Calculated properties

DFT (PBEsol) run on Sc2S in P4/nmm, neutral Sc vacancy (5-fold site), 24-atom cell finished: electronic DOS in a window of about ±0.4 eV centered on the Fermi energy = 0.831 states/eV per atom
optB88-vdW run on molybdenum monophosphide in #194, P_i^{0}, under +1% of biaxial strain in the (0001) plane, 36-atom cell finished: electronic DOS in a window of about ±0.4 eV centered on the Fermi energy = 0.405 states/eV per atom
DFT (PBEsol) run on Sn3Ge13 in #8, V_Ge^{0} (site 4 of 13), 48-atom cell finished: electronic DOS in a window of about ±0.4 eV centered on the Fermi energy = 0.164 states/eV per atom
r²SCAN+SOC run on Hf6PdIn2 in #189 finished: electronic DOS in a window of about ±0.4 eV centered on the Fermi energy = 0.855 states/eV per atom
DFT (PBEsol) run on Nb2IrRh in #123 finished: electronic DOS in a window of about ±0.4 eV centered on the Fermi energy = 0.816 states/eV per atom
r²SCAN+SOC run on NiAs-type titanium(II) selenide, vanadium atom occupying a Ti lattice site, 1 in 18 finished: electronic DOS in a window of about ±0.4 eV centered on the Fermi energy = 0.690 states/eV per atom
r²SCAN-L run on Au3Cu2 in #164 finished: electronic DOS in a window of about ±0.4 eV centered on the Fermi energy = 0.316 states/eV per atom
r2SCAN meta-GGA run on RhNiSi2Ge2 in #8 finished: electronic DOS in a window of about ±0.4 eV centered on the Fermi energy = 0.268 states/eV per atom, energy of mixing ΔE_mix (reference states: RhNiSi4 and RhNiGe4, both in space group R-3m) = 38.56 meV/atom
rev-vdW-DF2 run on HfPt3Se5Te3 in #156, Sb_Se (site 4 of 5), 1 in 15 finished: electronic DOS in a window of about ±0.4 eV centered on the Fermi energy = 0.305 states/eV per atom
vdW-DF2 run on SrLaAuIn in F-43m, Lu substituting for La, 1 in 8 finished: electronic DOS in a window of about ±0.4 eV centered on the Fermi energy = 0.699 states/eV per atom
DFT (PBEsol) run on MgHf2In in P4/mmm finished: electronic DOS in a window of about ±0.4 eV centered on the Fermi energy = 0.814 states/eV per atom
HSE06 hybrid DFT run on Cu3SbTe4 in #121 finished: electronic DOS in a window of about ±0.4 eV centered on the Fermi energy = 0.182 states/eV per atom